HfZrMo2N4 (Pmm2), Pmm2 order with 62% unlike pairs; PET-OMat-S (machine-learned potential); relative energy taking the Pmm2 atomic ordering with 46% unlike-species pairs as zero -115.6 meV/atom
YScIn₂N₄ (Pmmm), Pmm2 order with 62% unlike pairs; DFT (PBE); relative energy taking the Pmm2 atomic ordering with 46% unlike-species pairs as zero 23.75 meV/atom